Computed values

wurtzite Al0.67Sc0.33N with 4.17% Gd on the cation sublattice, stress-free, single Al30Sc16Gd2N48 special quasirandom structure, collective polarization reversal through the hexagonal-BN-like intermediate; PBEsol; switched charge density along c divided by two (Ps): 104.1 μC/cm²
wurtzite GaN with 41.7% Y on the cation sublattice, stress-free, single Ga28Y20N48 special quasirandom structure, collective polarization reversal through the hexagonal-BN-like intermediate; r2SCAN+rVV10; switched charge density along c divided by two (Ps): 99.4 μC/cm²; mean anion displacement between the two polarization states, relative to the cations: 1.128 angstrom; effective charge per anion over the polarisation reversal path: -3.03 e
wurtzite GaN with Mg on 8.33% of the cation sites and O on 8.33% of the anion sites, stress-free, one quasi-random Ga44Mg4N44O4 cell, uniform polarization reversal through the layered hexagonal structure; PBEsol; switched charge density along c divided by two (Ps): 127.9 μC/cm²
wurtzite AlN with 41.7% Sc on the cation sublattice, film orientation (0001), biaxial strain -3%, one Al28Sc20N48 SQS, switching path: uniform, via layered hexagonal; r2SCAN; switched charge density along c divided by two (Ps): 124.1 μC/cm²
wurtzite GaN with 16.7% Sc on the cation sublattice, film orientation (0001), biaxial strain -3%, one Ga40Sc8N48 SQS, switching path: uniform, via layered hexagonal; LDA; switched charge density along c divided by two (Ps): 142.6 μC/cm²
wz-Al0.67Sc0.33N with O impurities on 6.25% of anion lattice sites, compensated by vacancies on 2.08% of cation lattice sites, stress-free, single Al31Sc16N45O3 special quasirandom structure, collective polarization reversal through the hexagonal-BN-like intermediate; r2SCAN+rVV10; switched charge density along c divided by two (Ps): 106.4 μC/cm²; mean anion displacement between the two polarization states, relative to the cations: 1.041 angstrom; effective charge per anion over the polarisation reversal path: -2.94 e
wurtzite GaN with 50% Sc on the cation sublattice, film orientation (0001), biaxial strain -3%, one Ga24Sc24N48 SQS, switching path: uniform, via layered hexagonal; r2SCAN; switched charge density along c divided by two (Ps): 121.0 μC/cm²
wurtzite AlN with B on 8.33% of the cation sites, (0001) film at +2% biaxial strain, one quasi-random Al44B4N48 cell, uniform polarization reversal through the layered hexagonal structure; LDA; switched charge density along c divided by two (Ps): 129.9 μC/cm²
wurtzite Al0.67Sc0.33N with 16.7% Ga on the cation sublattice, film orientation (0001), biaxial strain +2%, one Al24Sc16Ga8N48 SQS, switching path: uniform, via layered hexagonal; PBEsol; switched charge density along c divided by two (Ps): 96.7 μC/cm²
wurtzite Al0.75Sc0.25N with 12.5% B on the cation sublattice, stress-free, single Al30Sc12B6N48 special quasirandom structure, collective polarization reversal through the hexagonal-BN-like intermediate; LDA; switched charge density along c divided by two (Ps): 113.3 μC/cm²
wurtzite AlN with 16.7% Gd on the cation sublattice, film orientation (0001), biaxial strain +1%, one Al40Gd8N48 SQS, switching path: uniform, via layered hexagonal; LDA; switched charge density along c divided by two (Ps): 116.6 μC/cm²
wurtzite AlN with 33.3% Gd on the cation sublattice, film orientation (0001), biaxial strain -2%, one Al32Gd16N48 SQS, switching path: uniform, via layered hexagonal; r2SCAN; switched charge density along c divided by two (Ps): 118.6 μC/cm²
wurtzite AlN with 33.3% Sc on the cation sublattice, film orientation (0001), biaxial strain 0%, one Al32Sc16N48 SQS, switching path: uniform, via layered hexagonal; LDA; switched charge density along c divided by two (Ps): 108.6 μC/cm²
o-ZrO2 (Pca2₁, polar), film orientation (111), biaxial strain +2%, switching mode uniform, path with polar and spacer layers exchanged; r2SCAN (remark: not checked against measurements); switched charge density along c divided by two (Ps): 45.0 μC/cm²
wurtzite AlN with 8.33% Gd on the cation sublattice, stress-free, single Al44Gd4N48 special quasirandom structure, collective polarization reversal through the hexagonal-BN-like intermediate; LDA; switched charge density along c divided by two (Ps): 128.2 μC/cm²
wurtzite Al0.75Sc0.25N with 16.7% Ga on the cation sublattice, film orientation (0001), biaxial strain +2%, one Al28Sc12Ga8N48 SQS, switching path: uniform, via layered hexagonal; r2SCAN+rVV10; switched charge density along c divided by two (Ps): 107.3 μC/cm²; mean anion displacement between the two polarization states, relative to the cations: 1.012 angstrom; effective charge per anion over the polarisation reversal path: -3.07 e
wurtzite Al0.75Sc0.25N with 8.33% Ga on the cation sublattice, film orientation (0001), biaxial strain -2%, one Al32Sc12Ga4N48 SQS, switching path: uniform, via layered hexagonal; PBEsol; switched charge density along c divided by two (Ps): 128.9 μC/cm²
wurtzite-type Ga0.75Sc0.25N with charge-balanced vacancy concentrations of 4.17% on the cation sublattice and 4.17% on the N sublattice, stress-free, single Ga34Sc12N46 special quasirandom structure, collective polarization reversal through the hexagonal-BN-like intermediate; PBEsol (remark: includes an atom's hop to another site); switched charge density along c divided by two (Ps): 120.9 μC/cm²
wurtzite GaN with 25% Sc on the cation sublattice, film orientation (0001), biaxial strain +3%, one Ga36Sc12N48 SQS, switching path: uniform, via layered hexagonal; r2SCAN+rVV10; switched charge density along c divided by two (Ps): 106.5 μC/cm²; mean anion displacement between the two polarization states, relative to the cations: 1.048 angstrom; effective charge per anion over the polarisation reversal path: -3.14 e
wurtzite AlN with 4.17% B on the cation sublattice, film orientation (0001), biaxial strain -2%, one Al46B2N48 SQS, switching path: uniform, via layered hexagonal; LDA; switched charge density along c divided by two (Ps): 148.4 μC/cm²
wurtzite Al0.67Sc0.33N with 8.33% B on the cation sublattice, film orientation (0001), biaxial strain -3%, one Al28Sc16B4N48 SQS, switching path: uniform, via layered hexagonal; LDA; switched charge density along c divided by two (Ps): 118.1 μC/cm²
wurtzite GaN with 8.33% Y on the cation sublattice, film orientation (0001), biaxial strain -2%, one Ga44Y4N48 SQS, switching path: uniform, via layered hexagonal; PBEsol; switched charge density along c divided by two (Ps): 135.9 μC/cm²
wurtzite AlN with 27.1% Sc on the cation sublattice, film orientation (0001), biaxial strain 0%, one Al35Sc13N48 SQS, switching path: uniform, via layered hexagonal; r2SCAN+rVV10; switched charge density along c divided by two (Ps): 116.1 μC/cm²; mean anion displacement between the two polarization states, relative to the cations: 1.091 angstrom; effective charge per anion over the polarisation reversal path: -3.00 e
wurtzite GaN with 4.17% B on the cation sublattice, film orientation (0001), biaxial strain -3%, one Ga46B2N48 SQS, switching path: uniform, via layered hexagonal; LDA; switched charge density along c divided by two (Ps): 152.4 μC/cm²